First-principles data

Formula	Case	Theory	Remark	Result
bilayer of α-In2Se3-type In2Te3 (fourfold side down) in AbBcA AbBcA stacking	site letters run upward through the stack, cations lowercase and anions uppercase	optB86b-vdW	not checked against measurements; rough, as the gap is nearly or fully closed; a layer's own planes slip at some shifts, so it may keep its form only by symmetry	electrostatic potential step (vacuum above minus below) -1399.0 mV
bilayer of CdI$_2$-type ZnBr$_2$ on ZrS$_2$ with parallel layers in AbC/BcA stacking	stacking listed bottom to top, anions in uppercase, layers strained to a common in-plane lattice constant	optB86b-vdW	not checked against measurements	electrostatic potential step (vacuum above minus below) 58.5 mV; interlayer shear mode of rigid layers 13.1 cm-1; interlayer breathing mode of rigid layers 33.8 cm-1
AbC CbA-stacked SnSSe/SnSe$_2$ heterobilayer with SnSSe on top, ordered S-Sn-Se from the bottom	stacking listed bottom to top, anions in uppercase, layers strained to a common in-plane lattice constant	rev-vdW-DF2	not checked against measurements	electrostatic potential step (vacuum above minus below) 345.3 mV
PtSSe/GaS (top/bottom) heterobilayer, AbbA BcA, PtSSe layer sequence Se-Pt-S from below	stacking listed bottom to top, anions in uppercase, layers strained to a common in-plane lattice constant	rev-vdW-DF2	not checked against measurements	electrostatic potential step (vacuum above minus below) -867.4 mV; interlayer shear mode of rigid layers 15.0 cm-1; interlayer breathing mode of rigid layers 26.8 cm-1
bilayer of H-WSTe (S-W-Te from the bottom) in AbA BaB stacking	site letters run upward through the stack, cations lowercase and anions uppercase	optB86b-vdW	not checked against measurements; rough, as the gap is nearly or fully closed	electrostatic potential step (vacuum above minus below) 2609.7 mV; interlayer shear mode of rigid layers 16.0 cm-1; interlayer breathing mode of rigid layers 27.0 cm-1
bilayer of GaSe-type Ga2SSe (Se-Ga-Ga-S from the bottom) on GaS in AbbA BaaB stacking	stacking listed bottom to top, anions in uppercase, layers strained to a common in-plane lattice constant	rev-vdW-DF2	not checked against measurements	electrostatic potential step (vacuum above minus below) -236.5 mV; interlayer shear mode of rigid layers 14.0 cm-1; interlayer breathing mode of rigid layers 28.8 cm-1
ZrSSe (Se-Zr-S from the top) on ZrS$_2$ in the AbC BcA stacking	stacking listed bottom to top, anions in uppercase, layers strained to a common in-plane lattice constant	HSE06-D3(BJ) on r²SCAN+rVV10 geometries	not checked against measurements	electrostatic potential step (vacuum above minus below) -47.9 mV
a bilayer of GaSe-type GaInSe2 (Se-In-Ga-Se from the bottom) on ZrSe2 in AbC BccB stacking	sites lettered from the bottom, anions in capitals, strained to a common lattice	optB86b-vdW	not checked against measurements	electrostatic potential step (vacuum above minus below) 260.4 mV; interlayer shear mode of rigid layers 11.0 cm-1; interlayer breathing mode of rigid layers 27.8 cm-1
an antiparallel bilayer of CdCl2 in AbC AcB stacking	sites lettered from the bottom, anions in capitals	r²SCAN+rVV10	not checked against measurements	electrostatic potential step (vacuum above minus below) -14.8 mV; mean electrostatic potential at the upper layer's atoms minus the lower's -13.9 mV; electron transfer from the lower layer to the upper 0.17 ×10¹² cm⁻²
bilayer of GaSe-type In2SSe (S-In-In-Se from the bottom) in AbbA BaaB stacking	site letters run upward through the stack, cations lowercase and anions uppercase	optB86b-vdW	not checked against measurements	electrostatic potential step (vacuum above minus below) 393.0 mV; interlayer shear mode of rigid layers 12.8 cm-1; interlayer breathing mode of rigid layers 25.6 cm-1
PtSSe (S-Pt-Se from the top) on PtSe$_2$ halfway between AbC AbC and AbC BcA stacking	stacking listed bottom to top, anions in uppercase, layers strained to a common in-plane lattice constant	HSE06-D3(BJ) on r²SCAN+rVV10 geometries	not checked against measurements	electrostatic potential step (vacuum above minus below) -751.8 mV
bilayer of HfSSe (S-Hf-Se from the bottom) in AbC BaC stacking	site letters run upward through the stack, cations lowercase and anions uppercase	optB86b-vdW	not checked against measurements	electrostatic potential step (vacuum above minus below) -64.4 mV; interlayer shear mode of rigid layers 12.6 cm-1; interlayer breathing mode of rigid layers 28.9 cm-1
a bilayer of SnSSe (Se-Sn-S from the bottom) on ZrS2 midway between AbC AbC and AbC BcA stacking	sites lettered from the bottom, anions in capitals, strained to a common lattice	HSE06-D3(BJ) on r²SCAN+rVV10 geometries	not checked against measurements	electrostatic potential step (vacuum above minus below) -308.7 mV
bilayer of GaSe-type Ga2SSe (S-Ga-Ga-Se from the bottom) on ZrS2 in AbC BccB stacking	stacking listed bottom to top, anions in uppercase, layers strained to a common in-plane lattice constant	rev-vdW-DF2	not checked against measurements	electrostatic potential step (vacuum above minus below) 282.1 mV; interlayer shear mode of rigid layers 13.3 cm-1; interlayer breathing mode of rigid layers 33.1 cm-1
180°-twisted CdI$_2$ bilayer with AbC AcB stacking	site letters run upward through the stack, cations lowercase and anions uppercase	HSE06-D3(BJ) on r²SCAN+rVV10 geometries	not checked against measurements	electrostatic potential step (vacuum above minus below) 3.2 mV
bilayer of GaSe-type GaInS2 (S-In-Ga-S from the bottom) on SnS2 in AbC BccB stacking	stacking listed bottom to top, anions in uppercase, layers strained to a common in-plane lattice constant	HSE06-D3(BJ) on r²SCAN+rVV10 geometries	not checked against measurements	electrostatic potential step (vacuum above minus below) 451.6 mV